Computed values

crystal  symmetry  case  method  remark  result
intermetallic Pd2CuSn4  R-3m  pressurized to 2 GPa  DFT-PBEsol  without LO-TO splitting  top zone-centre optical mode 233 1/cm
InAl4P3As2  Imm2  -2.4% biaxial strain in the (001) plane  DFT-PBEsol  -  cell volume per atom 21.8 Å^3/atom